InGaZnO₄ in the amorphous state, Zn atom (bonded to 4 O; 3.53 Å from the defect) at an O vacancy holding one H (charge +1; as H on metal; the missing O was bonded to 1 In, 2 Ga and 1 Zn; nearest metals Zn at 2.0 Å, Ga at 2.2 Å, In at 2.3 Å, Zn at 3.3 Å and Ga at 3.4 Å) by HSE06 on r2SCAN geometries (remark: such values missed their lab check; a learned potential made the glass; includes a lasting rearrangement of the glass) => C_Q(⁶⁷Zn) 25.2 MHz